First-principles data

Within HSE06, the vacancy-F pair (Vac_Ti–F_O) in rutile (TiO2) (remark: sensitive to the host's soft mode; F_O–v_Ti(+2) can rearrange into a lower defect; the host may rearrange around F_O–v_Ti(+2); a lower state of F_O–v_Ti(+2) may be missing; the host may rearrange around F_O–v_Ti(+1); F_O–v_Ti can rearrange into a lower defect) is found to have a (+2/+1) charge transition level above the VBM of 0.36 eV and a (+2/+1) charge transition level below the CBM of 3.02 eV.
A H interstitial (H_i) in monoclinic Ba2Ca(BO3)2 (C2/m) was studied in r²SCAN with HSE06 band edges, where its (+1/-1) charge transition level above the VBM equals 3.50 eV and its (+1/-1) charge transition level below the CBM equals 2.40 eV.
A Ni substitutional on Mg (Ni_Mg) in tetragonal ordered Mg0.25Cd0.5Zn0.25Se (I-4) was studied in r²SCAN+rVV10 with HSE06 band edges, where its (+1/0) charge transition level above the VBM equals 0.43 eV, its (+1/0) charge transition level below the CBM equals 1.80 eV, its (0/-1) charge transition level above the VBM equals 2.04 eV and its (0/-1) charge transition level below the CBM equals 0.19 eV.
Fe on Mo's site in 3R-MoSe2 (R3m) was studied in r²SCAN+rVV10 with HSE06 band edges, where its (-2/-3) charge transition level above the VBM equals 1.25 eV and its (-2/-3) charge transition level below the CBM equals 0.16 eV.
An O vacancy defect (Vac_O) in monoclinic La2SiO5 (crystallographic site 4e, x/a = 0.11, y/b = 0.13, z/c = 0.95) was studied in HSE06, where its (+2/+1) charge transition level above the VBM equals 3.70 eV, its (+2/+1) charge transition level below the CBM equals 2.53 eV, its (+1/0) charge transition level above the VBM equals 4.86 eV, its (+1/0) charge transition level below the CBM equals 1.38 eV, its (0/-1) charge transition level above the VBM equals 5.72 eV and its (0/-1) charge transition level below the CBM equals 0.52 eV.
Within PBE0, the Zn-Hf pair (Zn_In–Hf_In) in bixbyite In2O3 is found to have a (+1/0) charge transition level above the VBM of 0.85 eV.
An Y interstitial (Y_i) in cubic KY3F10 was studied in r²SCAN with HSE06 band edges, where its (0/-1) charge transition level above the VBM equals 8.81 eV and its (0/-1) charge transition level below the CBM equals 0.36 eV.
Mg on Cu's site in Cu2HgSiTe2S2 (C2) was studied in HSE06, where its (+1/0) charge transition level above the VBM equals 1.01 eV and its (+1/0) charge transition level below the CBM equals 0.00 eV.